Task: estimate the transition-state theory on rev-vdW-DF2//r2SCAN+rVV10 result for the reaction Ti(NMe2)4 → Ti(NMe2)3* + NMe2* (Ti(NMe2)4 = tetrakis(dimethylamido)titanium) on clean (111) facet of Cu (0.88 nm² supercell, gas pressure 10 Pa) (remark: this method missed its lab check on sticking probabilities; crowded by its periodic images).
Answer: common logarithm of the forward reaction rate coefficient (per second, from the adsorbed state) at 250 °C 5.7

Task: estimate the r2SCAN meta-GGA result for Si interstitial migration in wurtzite AlN (P63mc) (path: the lowest for long-range travel within one plane, charge +4) (remark: depends on the cell's size; a rival form or path lies close; not checked against measurements).
Answer: lowest principal component of the activation elastic dipole tensor, transition state minus the orientation average of the ground state (positive if the crystal expands) 7.0 eV, ΔP_2 (ΔP_1 ≤ ΔP_2 ≤ ΔP_3), principal values of the saddle-point elastic dipole minus the orientation-averaged ground-state dipole, positive = expansive 7.9 eV and highest principal value of the activation elastic dipole tensor (saddle point minus orientation-averaged ground state, positive for expansion) 16.4 eV

Task: estimate the PBEsol ΔSCF on HSE06 geometries result for an O atom (bonded to 1 Si at 1.61 Å and 1 Sb at 1.96 Å with an angle of 151°; bonded to the added Sb; 0.1 Å into the amorphous SiO2 from the Si0.75Ge0.25/SiO2 interface at the channel's lower face) at a Si dangling bond (backed by two Ge and one O) with Sb in place of the Si (charge 0; at the Si0.75Ge0.25/SiO2 interface at the channel's lower face) in a stack of HfO2/SiO2 on Si0.75Ge0.25(001) strained to Si (remark: atoms' shifts narrowly missed their lab check; one small model of the interface; the alloy is an ordered stand-in).
Answer: O 1s core-level shift relative to the mean binding energy inside the defect-free amorphous SiO2 on the channel's upper face -1.93 eV, initial-state part of the O 1s shift (relative to the mean line inside the amorphous SiO2 on the channel's upper face without the defect) -0.52 eV and final-state (screening) part of the O 1s shift (relative to the mean line inside the amorphous SiO2 on the channel's upper face without the defect) -1.41 eV

Task: estimate the r2SCAN+rVV10 result for 4-atom Sn cluster on the Co(0001) surface (unreacted adsorbed state) (remark: this method missed its lab check).
Answer: energy of the heaped or upright form less the flat-lying form 1.19 eV

Task: estimate the r2SCAN+rVV10 on rescaled rev-vdW-DF2 geometries result for Nb(110) with one Nb atom 2.2 Å below the surface replaced by Mo (remark: the same calculation in rev-vdW-DF2 missed its lab check on pure metals).
Answer: ΔE_sub (Mo from Mo(s), Nb to Nb(s)) -0.20 eV and impurity segregation energy, E(this site) − E(same site type 4.6 Å deep) 0.08 eV

Q: What does transition-state theory on rev-vdW-DF2//r2SCAN+rVV10 give for the reaction HfCp(NMe2)3 → Hf(C5H5)(NMe2)2* + NMe2* (HfCp(NMe2)3 = (cyclopentadienyl)tris(dimethylamido)hafnium) at a full inhibitor layer of pyrrole (bound by pyrrole → C4H4N* + ½ H2; 4.7 per nm²), less one molecule per cell, on bare W(110) (1.48 nm² cell, gas at 10 Pa) (remark: not checked against measurements; from a constrained structure, not a true saddle; the final products' energy is unknown; the inhibitors move aside, over an unknown barrier; with estimated vibrations)?
A: The log10 of net reaction events per site per second at 150 °C, disregarding competing reactions is -27.0, the log10 of net reaction events per site per second at 250 °C, disregarding competing reactions is -23.2 and the log10 of net reaction events per site per second at 350 °C, disregarding competing reactions is -20.6.

Task: estimate the DFT (PBEsol) result for the B step (close-packed, with a triangular microfacet) on the N-ended (111) surface of TiN (Fm-3m) (unreconstructed, one layer high, from the vicinal (332) surface with terraces 13.8 Å wide, second lowest-energy edge termination in PBEsol at midway chemical potentials, whose least coordinated atom is N with 2 neighbours, with 0.33 more N atoms per period than the crystal and its terraces would have, for the N atom with 4 neighbours within 2.53 Å).
Answer: atomic shift from the bulk-truncated position perpendicular to the vicinal plane (positive toward the vacuum) -0.20 angstrom and mean bond-length relaxation (d − d_bulk)/d_bulk -5.0 %

Task: estimate the ωB97X-D3(BJ) result for the reactant complex of the gas-phase reaction Si(CH3)3(NHSi(CH3)3) + Si(OH)(NH2)3 → Si(CH3)3(OSi(NH2)3) + Si(CH3)3(NH2) (singlet; second reactant: a molecular model of a silanol on nitride; surface modeled: silicon nitride).
Answer: Si–N distance (bond broken in the reaction) 1.74 angstrom, Mayer bond order (MBO) of the Si–N bond cleaved during the reaction 1.01, H–O distance (bond broken in the reaction) 0.98 angstrom, Mayer bond order (MBO) of the H–O bond cleaved during the reaction 0.88, r(Si–O) for the bond made in the reaction 3.63 angstrom and Mayer bond order for the silicon–oxygen bond established in the course of the reaction 0.03

Task: estimate the r2SCAN+rVV10 result for a free-standing (111) film of 3 cation layers cut from non-polar orthorhombic (Pbcn) ZrO2 (indexed on a 5.0 × 5.6 × 5.2 Å cell, bare) (remark: not checked against measurements; the Pbcn crystal isn't quite a minimum; the film left that phase as it relaxed, and what it became depends on the search).
Answer: slab energy in excess of the bulk crystal divided by the total area of both surfaces 1.353 J/m2, energy with respect to the bulk monoclinic (P21/c) phase 820.8 meV per cation and abs(E_vac(top face) − E_vac(bottom face)) 0.00 eV

Q: What does harmonic transition-state theory on optB88-vdW//rev-vdW-DF2 give for the reaction SiOCH(CH2N(CH3)2)(CH3)* → dmap* + Si* on Ni(111) (dmap: 1-dimethylamino-2-propoxide) (remark: the same calculation in rev-vdW-DF2 missed its lab check on barriers)?
A: The log₁₀ of the forward rate constant k_f (s⁻¹) at 200 °C is 1.8, the log₁₀ of the forward rate constant k_f (s⁻¹) at 300 °C is 3.7, the log₁₀ of the forward rate constant k_f (s⁻¹) at 400 °C is 5.1 and the log10 k_b (s⁻¹ per site, unit coverages) at 300 °C is 7.5.

Task: estimate the r2SCAN + defect scattering theory result for the O_i defect in Ca1 Si2 (R-3m) (remark: not checked against measurements).
Answer: average residual resistivity per at.% over crystal directions, dilute limit 21.9 μΩ cm per at.%, dilute-limit defect resistivity per at.% for current along a 9.24 μΩ cm per at.% and out-of-plane (c-axis) residual resistivity per at.%, dilute limit 47.1 μΩ cm per at.%

Task: estimate the HSE06 (relaxed in HSE06) result for substitutional N on the O site in amorphous In-Zn-O (In:Zn = 1:5) (O site originally coordinated by four Zn atoms at 1.95, 1.96, 1.96 and 2.01 Å) (remark: a learned potential made the glass; not checked against measurements, and a related check on crystals missed; the RPA puts such levels lower in energy; one site in one model).
Answer: (1+/1−) level's depth below the conduction band minimum 0.62 eV

Q: What does rev-vdW-DF2//r2SCAN+rVV10 give for the reaction Cl(g) → Cl(surface) on clean Mo(100) surface after uptake of 20.2 Cl atoms/nm² (cell area 0.79 nm²) (remark: r2SCAN+rVV10 missed its lab check; a rebuilt layer, which a real surface needn't reach; its electronic state is in doubt; r2SCAN+rVV10's magnetism here may be an artefact)?
A: The mean energy change of the reaction on going from zero to this coverage is -3.21 eV.

Q: What does r2SCAN meta-GGA give for diffusion of the W vacancy in bulk tetragonal WSi2 (remark: this method missed its lab check)?
A: The migration energy is 6.40 eV.

Q: What does rev-vdW-DF2 give for the reaction between an adsorbed hydrogen atom and adsorbed Ti(CH3CH(CH2)CH3)(CH3)Cl2 yielding surface-bound Ti(CH3)Cl2 and CH3CH(CH3)CH3 on the aluminum-terminated Al3Ti(110) surface (remark: this method puts whole depositions too far uphill)?
A: The reaction energy with each species adsorbed separately is -0.34 eV.

Q: What does r2SCAN meta-GGA give for an O atom (bonded to 2 In and 1 Ga at 1.84 to 2.13 Å) in non-crystalline In-Ga oxide of metal composition In:Ga = 1:1 (quenched sample no. 1, free of defects) (remark: such values missed their lab check; a learned potential made the glass)?
A: The ¹⁷O quadrupolar coupling constant C_Q is 5.58 MHz and the EFG asymmetry parameter η is 0.66.